Computed values

monoclinic Os2SiGe (space group P21) was studied in evGW0@PBEsol, where its onset of strong absorption (10 per μm) equals 1.320 eV, its reflectance at 589 nm equals 48.52 %, its refractive index at 589 nm equals 5.115, its extinction coefficient at 589 nm equals 1.533, its refractive index at 193 nm equals 3.268 and its extinction coefficient at 193 nm equals 2.275.